Computed values

## PtTa2S2Se4 [C2/m], freestanding sheet, 1 layer thick
SevenNet-0 (machine-learned potential) results
remark: doubtful: it includes the strain energy of another functional's geometry
formation energy from the elements: -0.77 eV per atom